Computed values

sodium cobalt tin oxide Na2CoSnO4 (#12), +2% biaxial strain parallel to (001), zero out-of-plane strain
functional: GGA-PBE
remark: doubtful: the gap is so narrow that the bands may be inverted
hole mass (harmonic mean over directions): 6.219 m_e

MgTiCl3 (Cmcm)
functional: GGA-PBE
formation energy: -1.0 eV per atom

anti-ThCr2Si2-type BiEr2O2, at p = 8 GPa
functional: GGA-PBEsol
net magnetic moment: 1.1 μB per atom

gallium aluminum indium antimonide Ga2AlInSb4 (#25), +3% uniaxial deformation along [010]
functional: PET-OMat-S (machine-learned potential)
volume: 32 Å³ per atom

intermetallic Co3Cu (#187)
functional: GGA-PBE
density of states within about 0.2 eV of the Fermi level: 1.034 states/eV per atom
mean Fermi velocity: 2.707 10⁵ m/s
spin polarisation near the Fermi level: -68.15 %
largest spin moment on one atom: 1.602 μB
Drude plasma energy (mean over directions): 5.739 eV
Drude plasma energy (in the basal plane): 5.986 eV

Pb3CdSeTe3 (#123)
functional: PET-OMat-S (machine-learned potential)
elastic constant C44: 11.31 GPa

ruthenium cobalt nickel silicide RuCoNi2Si8 (#160), at p = 6 GPa
functional: GGA-PBEsol
density of states within about 0.4 eV of the Fermi level: 0.257 states/eV per atom

calcium zirconium iron oxide Ca2ZrFeO6 (#225), at the lattice parameters of Sr2ZrFeO6
functional: r²SCAN
calculated band gap: 0.0 eV

scandium tin oxide Sc2Sn2O7 (#227)
functional: r²SCAN
hole mass (harmonic mean over directions): 1.013 m_e

lithium mercury silicide LiHg2Si2 (#127)
functional: r²SCAN
density: 7.874 g/cm³
mean distance to the nearest neighbour: 2.572 Å
lattice constant a: 7.014 Å
lattice constant c: 3.980 Å
mean distance from the Hg site to its 13 nearest neighbours: 3.166 Å

barium tin titanium oxide Ba2SnTiO6 (#99)
functional: PBEsol+U
energy relative to the Amm2 structure: -7.43 meV/atom

MgZn3S4 (Amm2)
functional: PET-MAD-S 1.6 (machine-learned potential)
formation energy: -1.2 eV per atom